First-principles data

When a neutral lanthanum-on-calcium antisite in CaLa4Te5 [I4/mmm] (50-atom simulation cell, with respect to the elemental phases) is calculated with DFT-r2SCAN, the ΔEf is 0.12 eV. We ran MACE-MPA-0 (machine-learned potential) on a neutral H interstitial in BaMgAsH [P4/nmm] (32-atom cell, from the pure elements) and found that its ΔEf is 0.56 eV. When neutral boron in an interstitial position in Ta4CuTe4Se4 [I-4m2] (26-atom simulation cell, with respect to the elemental phases) is calculated with DFT-r2SCAN, the ΔEf is 1.46 eV. We ran DFT-HSE06 on a neutral gallium-on-aluminum antisite in GaAlSe3 [R3c] (30-atom simulation cell, with respect to the elemental phases) (remark: doubtful: it includes the strain energy of another functional's geometry) and found that its ΔEf is 1.09 eV. We ran DFT (LDA) on the neutral yttrium vacancy (next to 2 P and 3 S) in Y8P3S4 [C2/m] (30-atom simulation cell, with respect to the elemental phases) (remark: doubtful: it includes the strain energy of another functional's geometry) and found that its ΔEf is 3.32 eV. We ran SevenNet-l3i5 (machine-learned potential) on a neutral Se-on-Sb antisite (5-fold site) in KSb2Se4 [P-1] (28-atom cell, from the pure elements) (remark: doubtful: it relaxed to a cell whose proportions differ from the given one's by over 8%) and found that its ΔEf is 1.17 eV. We ran PET-MAD-S 1.6 (machine-learned potential) on the neutral yttrium vacancy (site 2 of 3) in Y5TeSe5 [P-1] (33-atom simulation cell, with respect to the elemental phases) and found that its ΔEf is 1.28 eV. When a neutral lead-on-ruthenium antisite in PbRu2O6 [P-31m] (27-atom simulation cell, with respect to the elemental phases) is calculated with OFR2 (remark: doubtful: it includes the strain energy of another functional's geometry), the ΔEf is 1.42 eV. We ran r²SCAN+D4 on the neutral fluorine vacancy (2-fold site) in CsRbTeF6 [P3] (27-atom simulation cell, with respect to the elemental phases) and found that its ΔEf is 4.27 eV. We ran r²SCAN+rVV10 on a neutral germanium-on-tellurium antisite (site 2 of 2) in La6GeBi2Te3 [C2/m] (36-atom simulation cell, with respect to the elemental phases) (remark: doubtful: it includes the strain energy of another functional's geometry) and found that its ΔEf is 1.75 eV. We ran DFT (LDA) on the neutral gallium vacancy in GaAlS3 [R32] (40-atom simulation cell, with respect to the elemental phases) (remark: doubtful: it includes the strain energy of another functional's geometry) and found that its ΔEf is 4.82 eV. When a neutral Ga-on-P antisite in In2GaPSb2 [P3m1] (24-atom cell, from the pure elements) is calculated with mBEEF (remark: doubtful: it includes the strain energy of another functional's geometry), the ΔEf is 1.49 eV. We ran DFT-r2SCAN on a neutral rubidium-on-potassium antisite in RbK2H2F [I4/mmm] (30-atom simulation cell, with respect to the elemental phases) and found that its ΔEf is 0.10 eV. When a neutral Cu interstitial in In4Ga3N7 [R3m] (42-atom cell, from the pure elements) is calculated with PET-OMat-S (machine-learned potential), the ΔEf is 2.74 eV. When a neutral Au-on-Ag antisite in Au3Ag3Al2 [P-62m] (24-atom cell, from the pure elements) is calculated with SevenNet-0 (machine-learned potential), the ΔEf is -0.16 eV. When a neutral strontium interstitial in SrInBi2 [P4/mmm] (32-atom simulation cell, with respect to the elemental phases) is calculated with r²SCAN-L (remark: doubtful: it includes the strain energy of another functional's geometry), the ΔEf is -0.50 eV.